Compound & Space group & Case & Method & Calculated minimum vertical band gap [eV] \\
\hline
LiAlSiGeO6 & P2 & +1% biaxial strain in the (010) plane & PBEsol+D3 & 4.548 \\
GeSb$_6$S$_{10}$ & R$\bar{3}$m & +1.5% biaxial strain parallel to (0001) & HSE06 hybrid DFT & 0.781 \\